{"compound": "Ti2Ru2Si", "space_group": "R-3m", "method": "r²SCAN", "formation energy [eV per atom]": -0.7}
{"compound": "tetragonal V4ZnSi3", "space_group": "I4/mcm", "method": "r²SCAN", "volume [Å³ per atom]": 13}
{"compound": "tetragonal V6ZnIn (102)", "space_group": "P4/mmm", "method": "r²SCAN", "surface energy [J/m²]": 2.2}
{"compound": "tetragonal CsMgMnBi2", "space_group": "P4_2/mmc", "system": "transition: Curie", "method": "r2SCAN linear response", "mean-field Curie temperature by linear response [K]": 691, "Curie-Weiss temperature by linear response [K]": 691, "magnon bandwidth by linear response [meV]": 142}